* wurtzite InAs, Y replacing In, 1 in 18: r²SCAN cell length a 4.328 angstrom, c lattice constant 7.100 angstrom, avg. dopant–NN distance (4 neighbors) 2.763 angstrom, volumetric strain based on volume per atom 1.114 %
* Ca4MnHgO6 (No. 12): r²SCAN (remark: doubtful: the cell is unstable against strain in DFT) Hill-averaged shear modulus GH 31.58 GPa, Hill-averaged Young's modulus 87.24 GPa, VRH Poisson's ratio 0.381, longitudinal sound speed in the polycrystalline material 5.568 km s⁻¹, polycrystalline shear wave velocity 2.438 km s⁻¹, Debye temperature ΘD from the average sound velocity 345.6 K
* Mo2RuNi, (100) film, about 8 Å thick ({110} on the underlying tetragonal axes), with Ag for the outermost Ni: r²SCAN N(E) within ~0.2 eV of EF 0.914 states/eV per atom
* NbFeCo4 (No. 216): PBEsol+DMFT maximum PM-phase persistent d-shell moment 2.366 Bohr magnetons, max. instantaneous d moment 2.645 Bohr magnetons